Simulation summary

hybrid DFT (HSE06) gives a (100)-oriented surface of ZrMoO4 [Cmmm, #65] (d_slab = 13.4 Å) (remark: doubtful) a computed band gap of 0.46 eV.

DFT (PBEsol) gives Ag3AuSn2S4Te2 [P1, #1] (remark: doubtful: the cell and its end members may not have kept one structure) an energy of mixing from Ag2SnS2Te and Au2SnS2Te in the Cmc21 structure of 4.069 meV/atom.

MACE-MPA-0 (machine-learned potential) predicts that Mn2Co2SiGe [P-6m2, #187] has a volume of 12.0 Å³/atom.

r2SCAN+D3(BJ)-ATM gives V substituting for Ga in wurtzite GaN [P63mc] (1 in 24) a net spin moment of the cell of 2 μB and a largest spin moment on one atom of 1.579 μB.

hybrid DFT (HSE06) gives a sheet of PbClI [P3m1] (4 layers) a computed smallest direct gap of 3.304 eV.

r2SCAN+SOC predicts that a sheet of VSe5 [Cmcm, #63] (1 layer thick) has a work function of 4.57 eV.

DFT (r2SCAN) predicts that SrCaPb2Te4 [P2/m] has a volume of 35.3 Å³/atom.

DFT (PBEsol) predicts that a substitutional Sn impurity at the In site in cadmium indium selenide [I41/amd, #141] (substituted fraction x = 1/8) has a substitution energy of 0.63 eV.

RS-DDH gives Mg3HgZn2Te6 [P3m1] a computed widest gap near the Fermi level of 1.615 eV and a computed gap between filled and empty levels of 1.615 eV.

r2SCAN+D3(BJ)-ATM gives a (010)-oriented surface of SrBiO2Br [P21/m, #11] (d_slab = 8.5 Å) an electron affinity of 2.28 eV.

RPA@r2SCAN gives Ta2Ni3Rh [Amm2, #38] (remark: doubtful: it includes the strain energy of another functional's geometry) an energy of mixing from TaRh2 and TaNi2 in the Immm structure of -8.540 meV/atom.

DFT (PBEsol) predicts that a neutral missing Ag atom in Co6AgCu [C2/m, #12] (pure-element reservoirs, 32-atom supercell) has a defect formation energy of 0.93 eV.